| formula | system | method | remark | result |
|---|---|---|---|---|
| amorphous In-Zn oxide (In:Zn = 1:1) | O atom (bonded to 2 In and 2 Zn at 1.95 to 2.14 Å), defect-free, quenched sample 6 | r2SCAN with semicore states | such values missed their lab check; a learned potential made the glass | ¹⁷O quadrupolar coupling constant C_Q 1.63 MHz |
| amorphous multicomponent oxide with In, Ga and Zn cations in a mole ratio of 5:1:6 | O atom (bonded to 3 In and 1 Zn at 2.19 to 2.27 Å), defect-free quenched configuration #7 | r2SCAN with semicore states | such values missed their lab check; a learned potential made the glass | ¹⁷O quadrupolar coupling constant C_Q 2.97 MHz |
| amorphous multicomponent oxide with In, Ga and Zn cations in a mole ratio of 2:3:1 | O atom (bonded to 3 In and 1 Ga; 3.54 Å from the defect) at an O vacancy (charge +2; the missing O was bonded to 2 Ga and 1 Zn; nearest metals Zn at 2.2 Å, In at 2.5 Å, Ga at 2.7 Å, Ga at 3.0 Å and Zn at 3.2 Å) | LAK on r2SCAN geometries | such values missed their lab check; a learned potential made the glass; the sign means little, as η is near 1 | ¹⁷O quadrupolar coupling constant C_Q -2.80 MHz |
| amorphous Ga-Zn oxide (Ga:Zn = 5:1) | O atom (bonded to 2 Ga and 1 Zn at 1.82 to 1.99 Å) (the higher in coupling of 2 such), defect-free, quenched sample 3 | r2SCAN with semicore states | such values missed their lab check; a learned potential made the glass | ¹⁷O quadrupolar coupling constant C_Q 6.30 MHz |
| amorphous Ga2O3 | O atom (bonded to 3 Ga; 3.58 Å from the defect) at interstitial H (charge -1; as H on metal; nearest metals Ga at 1.6 Å, Ga at 2.0 Å, Ga at 3.1 Å, Ga at 3.6 Å and Ga at 3.6 Å) | HSE06 on r2SCAN geometries | such values missed their lab check; a learned potential made the glass; usually not the lowest form at this charge | ¹⁷O quadrupolar coupling constant C_Q 5.20 MHz |
| amorphous indium-gallium oxide (1:5 In:Ga) | O atom (bonded to 3 Ga; 2.63 Å from the defect) at an O vacancy holding one H (charge +1; as H on metal; the missing O was bonded to 3 Ga; nearest metals Ga at 1.7 Å, Ga at 2.1 Å, Ga at 2.2 Å, Ga at 3.4 Å and Ga at 3.6 Å) | r2SCAN meta-GGA | such values missed their lab check; a learned potential made the glass; the structure isn't a minimum in HSE06 | ¹⁷O quadrupolar coupling constant C_Q 5.73 MHz; asymmetry parameter of the nuclear quadrupole interaction 0.32 |
| amorphous indium-zinc oxide (1:5 In:Zn) | O atom (bonded to 1 In and 2 Zn; to 1 In and 3 Zn without the defect; 3.37 Å from the defect) at an O vacancy (charge +2; the missing O was bonded to 3 In and 1 Zn; nearest metals In at 2.3 Å, In at 2.4 Å, In at 2.7 Å, Zn at 2.8 Å and Zn at 3.2 Å) | HSE06 on r2SCAN geometries | such values missed their lab check; a learned potential made the glass | ¹⁷O quadrupolar coupling constant C_Q 3.18 MHz |
| amorphous indium-zinc oxide (2:1 In:Zn) | O atom (bonded to 3 In and 1 Zn; 2.71 Å from the defect) at an O vacancy holding one H (charge -1; as H on metal; the missing O was bonded to 2 In and 2 Zn; nearest metals Zn at 2.1 Å, Zn at 2.2 Å, In at 2.5 Å, In at 2.5 Å and In at 3.2 Å) | r2SCAN meta-GGA | such values missed their lab check; a learned potential made the glass; the structure isn't a minimum in HSE06; it may ionize in a larger cell; metals trap two of the electrons, and in HSE06 such forms are almost never as stable as charge +1; includes a lasting rearrangement of the glass | ¹⁷O quadrupolar coupling constant C_Q -1.84 MHz; asymmetry parameter of the nuclear quadrupole interaction 0.82 |
| amorphous In-Ga-Zn oxide (In:Ga:Zn = 10:1:1) | O atom (bonded to 3 In and 1 Ga at 1.85 to 2.40 Å), defect-free, quenched sample 6 | LAK on r2SCAN geometries | such values missed their lab check; a learned potential made the glass | ¹⁷O quadrupolar coupling constant C_Q -2.61 MHz |
| amorphous gallium-zinc oxide (1:1 Ga:Zn) | O atom (bonded to 3 Ga; 2.95 Å from the defect) at an O vacancy (charge +2; the missing O was bonded to 1 Ga and 2 Zn; nearest metals Zn at 2.5 Å, Zn at 2.5 Å, Ga at 2.8 Å, Ga at 3.1 Å and Ga at 3.4 Å) | r2SCAN meta-GGA | such values missed their lab check; a learned potential made the glass; includes a lasting rearrangement of the glass | ¹⁷O quadrupolar coupling constant C_Q 5.99 MHz; asymmetry parameter of the nuclear quadrupole interaction 0.41 |
| a-InGaZnO4 at a low density of 5.24 g/cm³ | O atom (bonded to 2 In and 1 Zn; 2.34 Å from the defect) at an O vacancy with one H 4.2 Å away (charge -1; as H on metal; the missing O was bonded to 2 In and 1 Zn; the metals nearest to the vacant site are In at 1.6 Å, In at 1.8 Å, Zn at 2.2 Å, Zn at 2.6 Å and In at 3.4 Å) | LAK on r2SCAN geometries | such values missed their lab check; a learned potential made the glass; metals trap two of the electrons, and in HSE06 such forms are almost never as stable as charge +1 | ¹⁷O quadrupolar coupling constant C_Q 5.62 MHz |
| amorphous multicomponent oxide with In, Ga and Zn cations in a mole ratio of 3:2:1 | O atom (bonded to 2 In and 2 Ga; 3.07 Å from the defect) at an O vacancy (charge 0; the missing O was bonded to 1 In, 1 Ga and 1 Zn; nearest metals Zn at 1.6 Å, Ga at 1.6 Å, In at 2.2 Å, Ga at 3.2 Å and Ga at 3.7 Å) | r2SCAN meta-GGA | such values missed their lab check; a learned potential made the glass | ¹⁷O quadrupolar coupling constant C_Q 2.69 MHz; asymmetry parameter of the nuclear quadrupole interaction 0.74 |
| amorphous indium-gallium oxide (3:1 In:Ga) | O atom (bonded to 4 In at 2.09 to 2.33 Å), defect-free quenched configuration #7 | LAK on r2SCAN geometries | such values missed their lab check; a learned potential made the glass | ¹⁷O quadrupolar coupling constant C_Q -2.10 MHz |
| amorphous indium-gallium oxide (2:1 In:Ga) | O atom (bonded to 1 In and 2 Ga at 1.87 to 2.37 Å), defect-free quenched configuration #5 | r2SCAN with semicore states | such values missed their lab check; a learned potential made the glass | ¹⁷O quadrupolar coupling constant C_Q 5.94 MHz |
| amorphous gallium-zinc oxide (2:1 Ga:Zn) | O atom (bonded to 2 Ga and 2 Zn; 3.07 Å from the defect) at interstitial H (charge -1; as H on metal; nearest metals Ga at 1.6 Å, Zn at 2.5 Å, Zn at 3.0 Å, Zn at 3.1 Å and Zn at 3.2 Å) | LAK on r2SCAN geometries | such values missed their lab check; a learned potential made the glass; usually not the lowest form at this charge | ¹⁷O quadrupolar coupling constant C_Q 3.83 MHz |
| amorphous multicomponent oxide with In, Ga and Zn cations in a mole ratio of 1:1:2 | O atom (bonded to 2 In and 2 Zn; 3.63 Å from the defect) at an O vacancy holding one H (charge +1; as H on metal; the missing O was bonded to 1 Ga and 2 Zn; nearest metals Ga at 1.9 Å, Zn at 1.9 Å, Zn at 2.5 Å, Ga at 3.3 Å and Zn at 3.4 Å) | HSE06 on r2SCAN geometries | such values missed their lab check; a learned potential made the glass | ¹⁷O quadrupolar coupling constant C_Q 3.61 MHz |
| amorphous multicomponent oxide with In, Ga and Zn cations in a mole ratio of 5:1:3 | O atom (bonded to 1 In and 2 Zn; 3.85 Å from the defect) at an O vacancy holding two H (charge +2; as one H on metal and a hydroxyl; the missing O was bonded to 2 In, 1 Ga and 1 Zn; nearest metals In at 2.2 Å, Zn at 2.2 Å, In at 2.3 Å, Ga at 2.3 Å and In at 3.4 Å) | LAK on r2SCAN geometries | such values missed their lab check; a learned potential made the glass; the sign means little, as η is near 1 | ¹⁷O quadrupolar coupling constant C_Q -2.79 MHz |
| amorphous In-Ga oxide (In:Ga = 1:1) | O atom (bonded to 2 In and 1 Ga; 3.00 Å from the defect) at interstitial H (charge -1; as H on metal; nearest metals Ga at 1.7 Å, In at 1.8 Å, Ga at 2.7 Å, In at 3.1 Å and Ga at 3.3 Å) | HSE06 on r2SCAN geometries | such values missed their lab check; a learned potential made the glass; usually not the lowest form at this charge; includes a lasting rearrangement of the glass | ¹⁷O quadrupolar coupling constant C_Q 6.25 MHz |
| amorphous indium-zinc oxide (1:2 In:Zn) | O atom (bonded to 1 In and 3 Zn at 1.98 to 2.08 Å), defect-free quenched configuration #4 | LAK on r2SCAN geometries | such values missed their lab check; a learned potential made the glass | ¹⁷O quadrupolar coupling constant C_Q 3.38 MHz |
| amorphous In2O3 | O atom (bonded to 5 In; 2.48 Å from the defect) at an O vacancy holding two H (charge +2; as one H on metal and a hydroxyl; the missing O was bonded to 3 In; nearest metals In at 2.2 Å, In at 2.3 Å, In at 2.4 Å, In at 3.2 Å and In at 3.2 Å) | r2SCAN meta-GGA | such values missed their lab check; a learned potential made the glass | ¹⁷O quadrupolar coupling constant C_Q -2.79 MHz; asymmetry parameter of the nuclear quadrupole interaction 0.33 |
| amorphous multicomponent oxide with In, Ga and Zn cations in a mole ratio of 1:4:1 | O atom (bonded to 3 Ga at 1.83 to 2.10 Å), defect-free quenched configuration #4 | LAK on r2SCAN geometries | such values missed their lab check; a learned potential made the glass | ¹⁷O quadrupolar coupling constant C_Q 5.16 MHz |
| amorphous indium-zinc oxide (1:3 In:Zn) | O atom (bonded to 2 In and 2 Zn; to 3 In and 1 Zn without the defect; 3.40 Å from the defect) at an O vacancy (charge +2; the missing O was bonded to 2 In and 2 Zn; nearest metals Zn at 2.1 Å, Zn at 2.5 Å, In at 2.5 Å, Zn at 2.9 Å and In at 2.9 Å) | r2SCAN meta-GGA | such values missed their lab check; a learned potential made the glass; includes a lasting rearrangement of the glass | ¹⁷O quadrupolar coupling constant C_Q 2.66 MHz; asymmetry parameter of the nuclear quadrupole interaction 0.78 |
| amorphous indium-zinc oxide (5:1 In:Zn) | O atom (bonded to 4 In at 2.14 to 2.22 Å) (the higher in coupling of 2 such), defect-free quenched configuration #3 | r2SCAN with semicore states | such values missed their lab check; a learned potential made the glass | ¹⁷O quadrupolar coupling constant C_Q 1.82 MHz |
| amorphous In-Ga-Zn oxide (In:Ga:Zn = 2:1:3) | O atom (bonded to 2 In, 1 Ga and 1 Zn; to 1 In, 1 Ga and 1 Zn without the defect; 2.48 Å from the defect) at interstitial H (charge -1; as H on metal; nearest metals In at 1.8 Å, Zn at 2.4 Å, Zn at 2.5 Å, In at 2.8 Å and Zn at 3.0 Å) | r2SCAN meta-GGA | such values missed their lab check; a learned potential made the glass; usually not the lowest form at this charge | ¹⁷O quadrupolar coupling constant C_Q -5.04 MHz; asymmetry parameter of the nuclear quadrupole interaction 0.56 |
| amorphous In-Ga-Zn oxide (In:Ga:Zn = 1:2:1) | O atom (bonded to 2 In, 1 Ga and 1 Zn; 2.60 Å from the defect) at an O vacancy holding two H (charge +2; as one H on metal and a hydroxyl; the missing O was bonded to 2 Ga and 1 Zn; nearest metals Ga at 1.7 Å, Zn at 2.1 Å, Ga at 2.9 Å, Ga at 3.1 Å and Zn at 3.3 Å) | r2SCAN meta-GGA | such values missed their lab check; a learned potential made the glass; includes a lasting rearrangement of the glass | ¹⁷O quadrupolar coupling constant C_Q 3.59 MHz; asymmetry parameter of the nuclear quadrupole interaction 0.13 |
| amorphous multicomponent oxide with In, Ga and Zn cations in a mole ratio of 2:1:1 | O atom (bonded to 1 In and 3 Zn; 2.50 Å from the defect) at an O vacancy holding one H (charge -1; as H on metal; the missing O was bonded to 1 In, 1 Ga and 1 Zn; nearest metals Zn at 1.5 Å, Ga at 1.8 Å, In at 2.0 Å, Ga at 2.7 Å and Zn at 3.5 Å) | r2SCAN meta-GGA | such values missed their lab check; a learned potential made the glass; the structure isn't a minimum in HSE06; it may ionize in a larger cell; metals trap two of the electrons, and in HSE06 such forms are almost never as stable as charge +1 | ¹⁷O quadrupolar coupling constant C_Q -2.52 MHz; asymmetry parameter of the nuclear quadrupole interaction 0.18 |
| amorphous indium-gallium oxide (1:2 In:Ga) | O atom (bonded to 3 In and 1 Ga; 3.00 Å from the defect) at interstitial H (charge -1; as H on metal; nearest metals In at 1.8 Å, In at 1.9 Å, Ga at 2.6 Å, Ga at 3.0 Å and Ga at 3.1 Å) | LAK on r2SCAN geometries | such values missed their lab check; a learned potential made the glass; usually not the lowest form at this charge; includes a lasting rearrangement of the glass | ¹⁷O quadrupolar coupling constant C_Q 3.03 MHz |
| amorphous gallium-zinc oxide (1:2 Ga:Zn) | O atom (bonded to 2 Ga and 1 Zn at 1.82 to 1.90 Å), defect-free quenched configuration #3 | LAK on r2SCAN geometries | such values missed their lab check; a learned potential made the glass | ¹⁷O quadrupolar coupling constant C_Q 4.19 MHz |
| amorphous gallium-zinc oxide (1:5 Ga:Zn) | O atom (of a hydroxyl; neighbours Ga at 1.86 Å (which has 4 O), Zn at 2.05 Å (4 O); H at 0.983 Å; 0.98 Å from the defect) at interstitial H (charge -1; as a hydroxyl; nearest metals Ga at 2.4 Å, Zn at 2.4 Å, Zn at 2.8 Å, Zn at 3.0 Å and Zn at 3.1 Å) | r2SCAN meta-GGA | such values missed their lab check; a learned potential made the glass; metals trap two of the electrons, and in HSE06 such forms are almost never as stable as charge +1; includes a lasting rearrangement of the glass | ¹⁷O quadrupolar coupling constant C_Q -5.77 MHz; asymmetry parameter of the nuclear quadrupole interaction 0.48 |
| amorphous multicomponent oxide with In, Ga and Zn cations in a mole ratio of 3:1:2 | O atom (bonded to 3 In and 1 Zn; 3.54 Å from the defect) at an O vacancy with one H 2.0 Å away (charge -1; as H on metal; the missing O was bonded to 3 In; the metals nearest to the vacant site are In at 1.7 Å, In at 1.7 Å, In at 2.2 Å, Ga at 3.6 Å and Ga at 3.6 Å) | LAK on r2SCAN geometries | such values missed their lab check; a learned potential made the glass; metals trap two of the electrons, and in HSE06 such forms are almost never as stable as charge +1 | ¹⁷O quadrupolar coupling constant C_Q -1.54 MHz |
| amorphous In-Ga-Zn oxide (In:Ga:Zn = 1:3:6) | O atom (bonded to 1 In, 2 Ga and 1 Zn; 3.92 Å from the defect) at an O vacancy holding one H (charge +1; as H on metal; the missing O was bonded to 3 In and 1 Zn; nearest metals In at 2.2 Å, In at 2.5 Å, Zn at 2.5 Å, In at 2.5 Å and In at 3.0 Å) | HSE06 on r2SCAN geometries | such values missed their lab check; a learned potential made the glass | ¹⁷O quadrupolar coupling constant C_Q -1.54 MHz |
| amorphous multicomponent oxide with In, Ga and Zn cations in a mole ratio of 2:1:2 | O atom (bonded to 2 In, 1 Ga and 1 Zn at 1.91 to 2.30 Å), defect-free quenched configuration #7 | r2SCAN with semicore states | such values missed their lab check; a learned potential made the glass | ¹⁷O quadrupolar coupling constant C_Q 2.82 MHz |